Computed values

compound, symmetry, system, functional, result
Cu1 Ti3, #221, -, WC, D(E) averaged from about 0.2 eV below to about 0.2 eV above EF 1.730 states/eV per atom; Fermi-surface average of vF 1.600 10⁵ m/s
F6 Rb2 Re1, #164, cell parameters taken from K2ReF6, AM05, largest single-site spin moment (m_max) 2.281 μ_B
La5P4Sb, C2/m, +0.5% biaxial strain in the (001) plane, PBEsol, maximum first-shell bond length around antimony 3.170 Å; strain along the (001) plane normal -0.358 %
Sr5Pt2Sn, I4/mcm, -, HSE06, D(E) averaged from about 0.4 eV below to about 0.4 eV above EF 0.477 states/eV per atom
Cl6 Cu2 In1 Tl1, #148, -, HSE06, calculated bandgap energy 2.91 eV
C12H10Cl2CdN2O4, #2, -, mBJ, calculated direct band gap 3.955 eV
CH4N2S, #26, -, HSE06+D3, me* 1.95 m0
Ca1 S1 Sc1 Se1, #160, -, r²SCAN, formation energy per atom -2.13 eV per atom